Q: What does rev-vdW-DF2 give for a sheet of BiSBr?
A: The calculated electronic band gap is 1.60 eV.

Q: What does GGA-PBEsol give for matlockite-type BaFI (P4/nmm) (-2.25% uniaxial strain along [110]) (remark: doubtful: it relaxed to a cell whose proportions differ from the given one's by over 8%)?
A: The harmonic average of the effective mass of holes over crystal directions is 0.840 m₀, the strain energy is 2.247 meV per atom and the σ_uniaxial (tensile > 0) is -1.112 GPa.